Computed values

[r2SCAN+D3(BJ)] YCl [R3̄m], two-dimensional (2D) nanosheet, 2-layer-thick film: mean distance to the nearest neighbour = 2.765 Å, height between the outermost atoms = 15.65 Å, mean spacing of the layers = 9.327 Å
[GGA-PBEsol] (010) InGaAlSb₃ surface [Cm], slab thickness = 19.9 Å: mean distance to the nearest neighbour = 2.676 Å, distance between the film's outermost nuclei = 18.33 Å, shortest distance between two atoms = 2.634 Å
[GGA-PBEsol] CrCdSTe [P3m1], (11-20) surface, 5.7 Å film: mean distance to the nearest neighbour = 2.430 Å, distance between the film's outermost nuclei = 5.327 Å, shortest distance between two atoms = 2.223 Å
[GGA-PBEsol] (010) In₂AlP₃ surface [Cc], slab thickness = 6.1 Å: mean distance to the nearest neighbour = 2.401 Å, distance between the film's outermost nuclei = 4.572 Å, shortest distance between two atoms = 2.330 Å
[GGA-PBE] (100) Y₂Si₃N₄O₃ surface [P4̄2₁m], slab thickness = 11.5 Å: mean distance to the nearest neighbour = 1.761 Å, distance between the film's outermost nuclei = 10.25 Å, shortest distance between two atoms = 1.587 Å
[GGA-PBEsol] (110) CoFe surface [Pm3̄m], slab thickness = 6.0 Å: mean distance to the nearest neighbour = 2.386 Å, distance between the film's outermost nuclei = 3.989 Å, shortest distance between two atoms = 2.348 Å
[GGA-PBEsol] (100) Sc₂InN₃ surface [P2₁/m], slab thickness = 11.1 Å: mean distance to the nearest neighbour = 2.151 Å, distance between the film's outermost nuclei = 9.771 Å, shortest distance between two atoms = 1.995 Å
[GGA-PBEsol] (010) ZrTiS₄ surface [P2₁/m], slab thickness = 7.3 Å: mean distance to the nearest neighbour = 2.315 Å, distance between the film's outermost nuclei = 6.874 Å, shortest distance between two atoms = 2.204 Å
[GGA-PBEsol] chalcopyrite AgAlSe2 [I-42d], (110) surface, 6.3 Å film: mean distance to the nearest neighbour = 2.406 Å, distance between the film's outermost nuclei = 4.994 Å, shortest distance between two atoms = 2.310 Å
[GGA-PBEsol] (101) SrCo₂Ge₂ surface [I4/mmm], slab thickness = 7.5 Å: mean distance to the nearest neighbour = 2.372 Å, distance between the film's outermost nuclei = 6.161 Å, shortest distance between two atoms = 2.191 Å
[GGA-PBEsol] (100) TaNbN₂ surface [Imm2], slab thickness = 7.2 Å: mean distance to the nearest neighbour = 2.094 Å, distance between the film's outermost nuclei = 5.750 Å, shortest distance between two atoms = 1.969 Å
[GGA-PBE] PtAuSn₈, (010) thin film, about 12 Å thick, orientation given in the ordered crystal's axes, with lead in place of the outermost tin: mean distance to the nearest neighbour = 2.846 Å, height between the outermost atoms = 9.043 Å, distance from a replaced site to the nearest atom of the rest of the film = 2.980 Å
[r2SCAN+D3(BJ)] ZrSn2PtSe8 [P2/m], sheet, 2 layers: mean distance to the nearest neighbour = 2.581 Å, height between the outermost atoms = 9.386 Å, mean spacing of the layers = 6.218 Å
[GGA-PBEsol] Sc₂GaN₃, (101̄0) thin film, approx. thickness: 8 Å, orientation: {211} (parent cubic basis), substitution: Al for outermost Sc: mean distance to the nearest neighbour = 1.960 Å, height between the outermost atoms = 6.951 Å, distance from a replaced site to the nearest atom of the rest of the film = 1.826 Å
[r2SCAN+D3(BJ)] MoSSe [P3m1], two-dimensional (2D) nanosheet, 5-layer-thick film: mean distance to the nearest neighbour = 2.445 Å, height between the outermost atoms = 28.60 Å, mean spacing of the layers = 6.346 Å
[GGA-PBE] Al3SbAs2 [P3m1], (11-20) surface, 6.3 Å film: mean distance to the nearest neighbour = 2.505 Å, distance between the film's outermost nuclei = 5.008 Å, shortest distance between two atoms = 2.449 Å
[GGA-PBE] tistarite (Ti₂O₃), (0001) slab, slab thickness = 7.0 Å: mean distance to the nearest neighbour = 1.926 Å, distance between the film's outermost nuclei = 5.624 Å, shortest distance between two atoms = 1.830 Å
[GGA-PBE] Zn5S3Se2 [R3m], (11-20) surface, 3.9 Å film: mean distance to the nearest neighbour = 2.295 Å, distance between the film's outermost nuclei = 2.469 Å, shortest distance between two atoms = 2.265 Å
[DFT-LDA] (110) Fe₃CoB₂ surface [Fmm2], slab thickness = 8.8 Å: mean distance to the nearest neighbour = 2.033 Å, distance between the film's outermost nuclei = 8.021 Å, shortest distance between two atoms = 1.927 Å
[rVV10] ZrPtSb₂Br₂ [Pm], two-dimensional (2D) nanosheet, 2-layer-thick film (remark: doubtful: the cells may differ in a second way, such as a distortion that only some of them made, so their differences needn't come from the stated change): mean distance to the nearest neighbour = 2.722 Å, height between the outermost atoms = 12.68 Å, mean spacing of the layers = 7.733 Å
[GGA-PBEsol] (010) InTe surface [C2/m], slab thickness = 6.7 Å: mean distance to the nearest neighbour = 2.761 Å, distance between the film's outermost nuclei = 4.861 Å, shortest distance between two atoms = 2.720 Å
[GGA-PBE] (111) vacancy-ordered double perovskite Cs₂WCl₆ surface, slab thickness = 18.3 Å: mean distance to the nearest neighbour = 2.682 Å, distance between the film's outermost nuclei = 15.03 Å, shortest distance between two atoms = 2.386 Å
[PBE+D3(BJ)] Ga2TeSe [P3m1], sheet, 3 layers: mean distance to the nearest neighbour = 2.514 Å, height between the outermost atoms = 21.11 Å, mean spacing of the layers = 8.104 Å
[GGA-PBE] (112̄0) VNbN₂ surface [P3m1], slab thickness = 4.7 Å: mean distance to the nearest neighbour = 1.898 Å, distance between the film's outermost nuclei = 3.319 Å, shortest distance between two atoms = 1.847 Å
[r²SCAN] (101) Th₂Ag surface [I4/mcm], slab thickness = 6.8 Å: mean distance to the nearest neighbour = 3.094 Å, distance between the film's outermost nuclei = 5.088 Å, shortest distance between two atoms = 3.013 Å
[GGA-PBEsol] (110) L21 VFe₂Al surface, slab thickness = 4.0 Å (remark: doubtful): mean distance to the nearest neighbour = 2.274 Å, distance between the film's outermost nuclei = 2.477 Å, shortest distance between two atoms = 2.209 Å
[GGA-PBE] (112̄0) Al₂NP surface [P3m1], slab thickness = 5.2 Å: mean distance to the nearest neighbour = 1.978 Å, distance between the film's outermost nuclei = 4.357 Å, shortest distance between two atoms = 1.819 Å
[GGA-PBEsol] (100) baddeleyite-type TiO₂ surface [P2₁/c], slab thickness = 14.1 Å: mean distance to the nearest neighbour = 1.881 Å, distance between the film's outermost nuclei = 13.41 Å, shortest distance between two atoms = 1.776 Å
[GGA-PBE] (110) Heusler LuAu₂In surface, slab thickness = 4.9 Å: mean distance to the nearest neighbour = 2.925 Å, distance between the film's outermost nuclei = 3.254 Å, shortest distance between two atoms = 2.859 Å
[GGA-PBEsol] TiNiSi₂, (100) thin film, about 8 Å thick, orientation given in the ordered crystal's axes, with hafnium in place of the outermost titanium: mean distance to the nearest neighbour = 2.391 Å, height between the outermost atoms = 6.030 Å, distance from a replaced site to the nearest atom of the rest of the film = 2.581 Å
[GGA-PBE] (101̄0) MgS surface [P6₃mc], slab thickness = 3.5 Å: mean distance to the nearest neighbour = 2.290 Å, distance between the film's outermost nuclei = 4.934 Å, shortest distance between two atoms = 2.218 Å
[GGA-PBE] (100) In₅As₃Sb₂ surface [Imm2], slab thickness = 4.5 Å: mean distance to the nearest neighbour = 2.673 Å, distance between the film's outermost nuclei = 3.168 Å, shortest distance between two atoms = 2.627 Å